First-principles data

Crystal	Symmetry	System	Method	Remark	Surface energy σ [J m-2]
ordered Hf1.5Ti0.5N	Amm2	(010) surface	DFT-r2SCAN	-	2.51
La5Sb4Te	Immm	(105) surface	r2SCAN+rVV10	-	0.67
NiFeV4O12	C2	(310) surface	DFT-r2SCAN	may be polar	0.62
ZrMnSi2	Immm	(103) surface	DFT-r2SCAN	-	1.83
C15 GdNi2	-	(210) surface	DFT-r2SCAN	-	1.61
beta-Bi2Ti4O11	-	(010) surface	DFT-r2SCAN	-	0.77
Mg7NiIn8F40	P-1	(1-11) surface	DFT-r2SCAN	-	0.72
MgCu5	R32	(11-23) surface	DFT-r2SCAN	-	1.39
Ag2CdSnS4	I-42m	(001) surface	r2SCAN+rVV10	may be polar	1.19
CeCu3Mn4O12	Im-3	(110) surface	DFT-r2SCAN	-	1.32
La2GeS	I41/amd	(101) surface	DFT-r2SCAN	-	0.87
Ru2Pt3	I4/mmm	(105) surface	DFT-r2SCAN	-	2.07